Calculated properties

We ran DD-PBE0 on HSE06 geometries on Hf on Al's site next to Si on Al's site in wurtzite AlN (space group P63mc) (charge +1, spin 1/2, about C1 symmetry, nucleus: Al with 4 N at 1.87 to 1.95 Å, 3.26 Å from the atom with the most spin) (remark: sensitive to the k-mesh) and found that its e²qQ/h of ²⁷Al is 4.20 MHz and its Voronoi spin population of the atom is 0.010 electrons. When a Ru atom occupying an Al lattice site in corundum (Al2O3) (charge +2, spin 3/2, about C3 symmetry, nucleus: Al with 6 O at 1.84 to 1.96 Å, 3.33 Å from the atom with the most spin, mean of 3 alike) is calculated with r²SCAN on HSE06 geometries, the e²qQ/h of ²⁷Al is -2.19 MHz and the Voronoi spin population of the atom is 0.005 electrons. We ran r²SCAN on HSE06 geometries on Al on Hf's site next to F on O's site in HfZrO4 (space group Pc) (polar orthorhombic phase, Hf and Zr in alternate (001) planes, charge -1, spin 1/2, on the O site with 2 Hf and 1 Zr at a mean 2.11 Å, about C1 symmetry, nucleus: Al with 5 O at 1.89 to 2.00 Å and 1 F at 1.93 Å, part of the defect, 4.05 Å from the atom with the most spin) and found that its e²qQ/h of ²⁷Al is 4.37 MHz and its Voronoi spin population of the atom is 0.000 electrons.